First-principles data

W<sub>2</sub>CoIr<sub>5</sub> (Amm2) by r²SCAN -> log moment slope with log volume 2.11, hydrostatic bulk modulus 346 GPa